Computed values

| crystal | system | functional | remark | increase in potential energy at t = 102.5 fs [eV] | increase in potential energy at t = 311 fs [eV] |
|---|---|---|---|---|---|
| uncovered (-111) face of HfO2 in the monoclinic phase | one impact of a neutral 50 eV Ar atom, impact at θ_i = 30°, aimed 0.55 Å off Hf lying 1.2 Å below the top and 1.68 Å off O lying 0.6 Å below the top, slab held at 0 K, depths counted downward from the highest host atom, negative above it | r²SCAN molecular dynamics | one trajectory, not a mean | 15.54 | 12.18 |